tetragonal InCuGeSe4 (I-4), (0 0 1) face, terminated by 2 Se, with CuIn beneath, from the bulk band edges
functional: r²SCAN+rVV10
electron affinity (EA): 4.45 eV

Ag2GeTe3 (Cmc21), (110) surface, ending in GeTe2 over Ag
functional: r²SCAN+rVV10
Ge surface-atom displacement along the outward normal, referenced to the slab center: -0.62 Å